DFT results

When Zr6Bi2Sb [P-62m, hexagonal] is calculated with DFT (r2SCAN), the number of 5s electrons per antimony atom in filled states is 1.4, the barycentre of the filled part of the Sb 5s band referenced to the Fermi energy is -10.76 eV, the number of 5p electrons per antimony atom in filled states is 3.5 and the barycentre of the filled part of the Sb 5p band referenced to the Fermi energy is -4.16 eV.

We ran r2SCAN+U on LaV(PO4)2 [C2, monoclinic] and found that its number of 3p electrons per phosphorus atom in filled states is 1.0, its DOS-weighted average of E − E_VBM over occupied P 3p states is -6.71 eV, its number of 2p electrons per oxygen atom in filled states is 5.0 and its DOS-weighted average of E − E_VBM over occupied O 2p states is -4.43 eV.

When Cs3Rb2PuF9 [P-3m1, trigonal] is calculated with r2SCAN+U, the number of 5f electrons per plutonium atom in filled states is 4.6, the DOS-weighted average of E − E_VBM over occupied Pu 5f states is -1.17 eV, the number of 2p electrons per fluorine atom in filled states is 5.7 and the DOS-weighted average of E − E_VBM over occupied F 2p states is -2.19 eV.

When Sc3MgRu2 [P4/mmm, tetragonal] is calculated with DFT (r2SCAN), the number of 3d electrons per scandium atom in filled states is 1.9, the barycentre of the filled part of the Sc 3d band referenced to the Fermi energy is -1.77 eV, the number of 4d electrons per ruthenium atom in filled states is 7.6 and the barycentre of the filled part of the Ru 4d band referenced to the Fermi energy is -1.94 eV.